Simulation summary

Formula  Symmetry  Theory  Result
BaAg2SiTe3Se  Cm  r²SCAN+rVV10  electron mass (along a) 0.37 m_e; electron mass (along b) 0.42 m_e; electron mass (normal to the ab plane) 0.50 m_e
C15H13BrN2O  P21  r²SCAN+rVV10  electron mass (at 20° from the normal to the ab plane) 4.2 m_e; electron mass (along b) 7.5 m_e; electron mass (at 20° from a) 41 m_e
Sr4F9  I4/mmm  r2SCAN  formation energy -3.9 eV per atom
La2Rh7  P63/mmc  r2SCAN  states at the Fermi level 0.96 per eV per atom
HfTaCu2Si4  P4mm  r2SCAN  absorption of a small sphere in water (400 to 700 nm) 11 μm²/μm³; absorption of a small sphere in water (700 to 1350 nm) 3.3 μm²/μm³
Ba2IrF8  C2/m  r2SCAN  mean spins with what they induce (Ir) 1 μB
Sr2AcUS6  P21/c  r²SCAN+rVV10  electrons per atom (filled shells, S 3p) 4.8; band centre from the valence band top (filled shells, S 3p) -1.82 eV
Y4Pt2Ag  R-3m  r2SCAN  permittivity at 633 nm (ε1) -6.1; permittivity at 633 nm (ε2) 7.3